Computed values

We ran r2SCAN meta-GGA on GdRhAl4Si2 [P4/mmm] and found that its formation energy is -0.60 eV per atom.

We ran r2SCAN meta-GGA on LiSrHfPd [P4/nmm] and found that its formation energy is -0.30 eV per atom.

When half-Heusler MgCuSb [F$\bar{4}$3m] is calculated with r2SCAN meta-GGA, the formation energy is -0.34 eV per atom.

We ran r²SCAN+rVV10 on orthorhombic LiPaO$_3$ [Cmcm] and found that its formation energy is -3.45 eV per atom.

When marcasite-type OsP$_2$ is calculated with r2SCAN meta-GGA, the formation energy is -0.61 eV per atom. Experimentally, it has a formation enthalpy of -31.5 kcal/mol (298 K).

When rhombohedral Ba$_3$PdO [R$\bar{3}$c] is calculated with r²SCAN+rVV10, the formation energy is -1.33 eV per atom.

We ran r2SCAN meta-GGA on PbCdF4 [P4/mmm] and found that its formation energy is -2.50 eV per atom.

We ran r2SCAN meta-GGA on MgGa2O4 [R3m] and found that its formation energy is -2.37 eV per atom.

We ran r2SCAN meta-GGA on tetragonal KIr$_2$As$_2$ [I4/mmm] and found that its formation energy is -0.54 eV per atom.

We ran r2SCAN meta-GGA on rhombohedral Ba$_4$Ca$_2$Al$_9$ [R$\bar{3}$m] and found that its formation energy is -0.30 eV per atom.

We ran r²SCAN+rVV10 on monoclinic KTh$_2$C$_2$Te$_2$ [C2/m] and found that its formation energy is -1.05 eV per atom.

We ran DFT (PBEsol) on trigonal LiAl$_3$Ti$_2$O$_9$ [P$\bar{3}$] and found that its formation energy is -2.99 eV per atom.

When LiScRu4Sb2 [P4/mmm] is calculated with r2SCAN meta-GGA, the formation energy is -0.38 eV per atom.

We ran DFT (PBE) on orthorhombic BaYGa$_2$ [Pmmn] and found that its formation energy is -0.49 eV per atom.

We ran r²SCAN+rVV10 on Th2GeSi3 [Imm2] and found that its formation energy is -0.60 eV per atom.

We ran DFT (PBE) on monoclinic CsCaBiF$_6$ [P2$_1$/m] and found that its formation energy is -2.97 eV per atom.

We ran HSE06+D3 on TlScSe2 [P63/mmc] and found that its formation energy is -1.45 eV per atom.

We ran r2SCAN meta-GGA on KLa5H5S4 [R3m] and found that its formation energy is -1.55 eV per atom.

We ran r2SCAN meta-GGA on rock-salt LaO [Fm$\bar{3}$m] and found that its formation energy is -3.06 eV per atom.

We ran r2SCAN meta-GGA on scheelite-type RbTcO$_4$ [I4$_1$/a] and found that its formation energy is -1.85 eV per atom.

We ran r2SCAN meta-GGA on trigonal Na$_2$SnCl$_6$ [P312] and found that its formation energy is -1.58 eV per atom.

We ran r2SCAN meta-GGA on orthorhombic TlCu$_4$Se$_3$ [Pnnm] and found that its formation energy is -0.24 eV per atom.

When cubic NaLi$_3$H$_4$ [Pm$\bar{3}$m] is calculated with r2SCAN meta-GGA, the formation energy is -0.37 eV per atom.

When hexagonal AcIr$_3$B$_2$ [P6/mmm] is calculated with r2SCAN meta-GGA, the formation energy is -0.59 eV per atom.